Compound; Space group; Theory; Result
LiUOsO6; P-31c; r²SCAN; calculated band gap 0.9 eV
monoclinic K3Mg2SbO6; C2/m; HSE06; calculated band gap 5.0 eV
Nb2Ni3Si; P63/mmc; PBE; net moment 0.2 μB/atom
monoclinic CaF2·4H2O; C2; r2SCAN+D3; net moment 0.0 μB/atom
monoclinic Ca2GdRuO6; C2/m; r²SCAN; energy of formation -2.7 eV/atom
monoclinic BiSb2Br2; C2/m; r2SCAN+rVV10; volume 34 Å³/atom
orthorhombic YRhAl4; Cmcm; PBE; volume 18 Å³/atom
hexagonal KLiFe2O4; P6322; r²SCAN; energy of formation -1.8 eV/atom